DFT results

- monoclinic ordered Ga0.125Al0.875N [Cm], Ba atom occupying an Al lattice site (Ba_Al), atomically ordered alloy, substitution at the 2a Wyckoff site, 4 neighbouring N atoms, average site–N distance 1.90 Å: DFT-HSE06 d_min(Ba–N), q = +2 2.36 Å, Ba off-site displacement, q = +2 0.14 Å, d_min(Ba–N), q = +1 2.34 Å, Ba off-site displacement, q = +1 0.18 Å, d_min(Ba–N), q = 0 2.36 Å, Ba off-site displacement, q = 0 0.19 Å